DFT results

a (111)-oriented CuGd2O4 surface in Cmce (O termination above 2 Cu, from the bulk band edges) was studied in HSE06, where its ionization potential (IP) equals 6.05 eV.